## BeZn4S5 [I-4m2], (100) surface, 5.6 Å film
sX-LDA results
remark: doubtful: it includes the strain energy of another functional's geometry
γ_surf: 0.7 J/m^2

## tetragonal CoRhSrSi2 [I-4m2], (100) face, 4.0 Å film
PET-OMat-S (machine-learned potential) results
γ_surf: 1.4 J/m^2

## Ca2PN3 [Cmce], (001) surface, 5.6 Å film
HISS results
remark: doubtful: it includes the strain energy of another functional's geometry
γ_surf: 1.3 J/m^2

## Hf6CoPd2 [Amm2], (010) surface, 20.6 Å film
GGA-PBEsol results
γ_surf: 1.6 J/m^2

## tetragonal BiAgOSe [P4/nmm], (101) face, 11.0 Å film
HSE06 results
γ_surf: 0.5 J/m^2

## tetragonal Al2CuNi3 [P4/mmm], (101) face, 8.2 Å film
GGA-PBEsol results
γ_surf: 2.4 J/m^2

## cubic Cu2YLa [Fm-3m], (110) face, 12.4 Å film
MS-B86bl results
remark: doubtful: it includes the strain energy of another functional's geometry
γ_surf: 0.9 J/m^2

## hexagonal Pd2YSb [P63/mmc], (10-10) face, 11.7 Å film
SevenNet-0 (machine-learned potential) results
γ_surf: 1.2 J/m^2

## tetragonal PdTa5 [P4/mmm], (101) face, 12.4 Å film
TM results
remark: doubtful: it includes the strain energy of another functional's geometry
γ_surf: 3.0 J/m^2

## tetragonal AlNi2V [P4/mmm], (110) face, 5.6 Å film
r²SCAN results
remark: doubtful: it includes the strain energy of another functional's geometry
γ_surf: 2.2 J/m^2

## V3PtN [C2/m], (100) surface, 13.2 Å film
GGA-PBEsol results
γ_surf: 2.7 J/m^2

## hexagonal Cd2Dy [P6/mmm], (11-20) face, 4.9 Å film
BEEF-vdW results
remark: doubtful: it includes the strain energy of another functional's geometry
γ_surf: 0.8 J/m^2

## orthorhombic Hg4MgSeTe4 [Imm2], (100) face, 6.8 Å film
GGA-PBEsol results
γ_surf: 0.2 J/m^2

## orthorhombic NiNbSi [Pnma], (001) face, 7.0 Å film
PET-OMat-S (machine-learned potential) results
γ_surf: 2.5 J/m^2

## cubic TaFr2Cl6 [Fm-3m], (111) face, 12.0 Å film
PET-MAD-S 1.6 (machine-learned potential) results
γ_surf: 0.1 J/m^2

## tetragonal NiPd4Fe4 [I4/mmm], (001) face, 3.6 Å film
HSE06 results
remark: doubtful: it includes the strain energy of another functional's geometry
γ_surf: 1.6 J/m^2

## tetragonal InFeSc2 [P4/mmm], (110) face, 9.0 Å film
WC results
remark: doubtful: it includes the strain energy of another functional's geometry
γ_surf: 1.6 J/m^2

## tetragonal Mo5W4 [I4/mmm], (110) face, 20.0 Å film
EAM (force field) results
γ_surf: 2.3 J/m^2

## TaNb5W2 [I4/mmm], (100) surface, 9.1 Å film
HSE06 results
remark: doubtful: it includes the strain energy of another functional's geometry
γ_surf: 2.6 J/m^2

## CdHg2Zn2S5 [R3m], (11-20) surface, 6.0 Å film
PBEsol+D3(BJ) results
remark: doubtful: it includes the strain energy of another functional's geometry
γ_surf: 0.6 J/m^2

## monoclinic Pd8PtAs2 [C2/m], (110) face, 3.8 Å film
MACE-MPA-0 (machine-learned potential) results
γ_surf: 1.2 J/m^2

## CaIrO3 [Pnma], (001) surface, 10.5 Å film
LDA results
remark: doubtful: it includes the strain energy of another functional's geometry
γ_surf: 2.0 J/m^2

## orthorhombic Ga5CrTi6 [Immm], (001) face, 12.0 Å film
GGA-PBEsol results
γ_surf: 1.7 J/m^2

## tetragonal InNb3 [P4/mmm], (110) face, 4.8 Å film
r2SCAN+SOC results
γ_surf: 1.8 J/m^2